DFT results

According to r2SCAN+rVV10, the (10-11) CaAs2O6 surface (space group P-31m, #162) has a valence band maximum below the vacuum level of 7.40 eV.
At the r²SCAN level, the (110) surface of Tl2Sb2O(PO4)2 (space group P-1) shows a valence band maximum below the vacuum level of 5.67 eV.
At the r²SCAN level, the (210) surface of Y2VO5 (space group Pnma) shows a valence band maximum below the vacuum level of 4.05 eV.
At the r2SCAN+rVV10 level, the (102) surface of Na4CaBi2 (space group I-42d) shows a valence band maximum below the vacuum level of 3.42 eV.
At the r2SCAN+rVV10 level, the (100) NaBiSe2 surface (space group Fd-3m, #227) shows a valence band maximum below the vacuum level of 5.04 eV.
According to r2SCAN+D4, the (0001) Zr4N4SeBr2 surface (space group R-3m, #166) has a valence band maximum below the vacuum level of 6.02 eV.
At the r²SCAN level, the (10-10) BaMgO2 surface (space group P3121, #152) shows a valence band maximum below the vacuum level of 3.29 eV.
According to r2SCAN+rVV10, the (11-20) surface of BeTe (space group P63mc) has a valence band maximum below the vacuum level of 5.62 eV.
According to r²SCAN, the (010) Ca3Bi2O6 surface (space group P21/c, #14) has a valence band maximum below the vacuum level of 5.03 eV.
According to r²SCAN, a (111) slab of MnF2 (manganese(II) fluoride) (space group Pbcn, #60) has a valence band maximum below the vacuum level of 5.58 eV.
At the r²SCAN level, the (101) Cs5KTi2O7 surface (space group P-1, #2) shows a valence band maximum below the vacuum level of 3.45 eV.
At the r²SCAN level, the (100) LiAl2F7 surface (space group C2/c, #15) shows a valence band maximum below the vacuum level of 7.97 eV.
At the r²SCAN level, the (0001) Al6WO12 surface (space group R-3, #148) shows a valence band maximum below the vacuum level of 7.50 eV.
According to r2SCAN+rVV10, a (001) slab of GaNbO4 (gallium niobate) (space group C2/m, #12) has a valence band maximum below the vacuum level of 7.24 eV.
At the r²SCAN level, the (11-20) surface of BaTeO3 (space group R3m) shows a valence band maximum below the vacuum level of 4.01 eV.
According to r²SCAN, the (001) YMgScS4 surface (space group Imma, #74) has a valence band maximum below the vacuum level of 6.16 eV.
At the r²SCAN level, the (11-20) AlSi2C2N surface (space group R3m, #160) shows a valence band maximum below the vacuum level of 5.17 eV.
At the r2SCAN+D4 level, the (0001) Bi2GeSe4 surface (space group R-3m, #166) shows a valence band maximum below the vacuum level of 5.89 eV.
According to r2SCAN+rVV10, the (110) CsRu(CN)3 surface (space group Fm-3m, #225) has a valence band maximum below the vacuum level of 5.69 eV.
At the r²SCAN level, the (11-1) surface of SmAcBe2O5 (space group P21/c) (remark: 4f levels left out) shows a valence band maximum below the vacuum level of 5.18 eV.
According to r²SCAN, the (22-1) ThVN3 surface (space group C2/c, #15) has a valence band maximum below the vacuum level of 4.74 eV.
At the r2SCAN+U level, the (211) Tl2Ni2O7 surface (space group Fd-3m, #227) (no spin) shows a valence band maximum below the vacuum level of 6.36 eV.
According to r²SCAN, the (11-2) Ba2Hg(BO3)2 surface (space group C2/c, #15) has a valence band maximum below the vacuum level of 4.76 eV.
At the r2SCAN+rVV10 level, a (10-11) slab of S (sulfur) (space group R-3, #148) shows a valence band maximum below the vacuum level of 5.91 eV.
According to r²SCAN, the (11-20) 6H-gallium phosphide surface (space group P63mc, #186) has a valence band maximum below the vacuum level of 5.62 eV. Measurements on GaP (F-43m) find an ionisation energy of 6 eV (approximate).
At the r2SCAN+D4 level, the (010) BiAsO2S surface (space group P21/c, #14) shows a valence band maximum below the vacuum level of 5.67 eV.
At the r2SCAN+rVV10 level, the (100) surface of CsGaSb2 (space group Pna21) shows a valence band maximum below the vacuum level of 1.83 eV.
At the r2SCAN+rVV10 level, a (0001) slab of GeTe (germanium telluride) (space group R-3m, #166) shows a valence band maximum below the vacuum level of 4.21 eV.
At the r²SCAN level, the (110) chalcopyrite BeCN2 surface shows a valence band maximum below the vacuum level of 6.37 eV.
At the r²SCAN level, the (100) rock-salt scandium nitride surface (space group Fm-3m, #225) shows a valence band maximum below the vacuum level of 3.69 eV.
According to r²SCAN, a (100) slab of BiTaO4 (bismuth tantalate) (space group P-1, #2) has a valence band maximum below the vacuum level of 5.79 eV.
According to r²SCAN, the (100) surface of ZnB4Se3 (space group P-43m) has a valence band maximum below the vacuum level of 4.90 eV.